We ran HSE on PdPt5Cu2 [I4/mmm] and found that its mean atomic volume is 14.3 Å³ per atom.